Compound, System, Theory, Remark, C_Q (e²qQ/h) of ¹⁷O [MHz]
am-InGaZnO4, "O atom (bonded to 1 In, 1 Ga and 2 Zn; 2.73 Å from the defect) at interstitial H (charge -1; as H on metal; nearest metals Zn at 1.6 Å, Zn at 1.8 Å, In at 2.7 Å, In at 2.7 Å and Zn at 3.2 Å)", HSE06 on r²SCAN geometries, such values missed their lab check; a learned potential made the glass; usually not the lowest form at this charge; includes a lasting rearrangement of the glass, 3.88